First-principles data

## VO2 (I41/amd), on the lattice of HfO2
RPBE results
maximum atom-resolved spin moment: 1.257 μB

## ordered Sn0.5Si0.5O2 (F-43m, No. 216)
PBE results
E_form: -1.97 eV/atom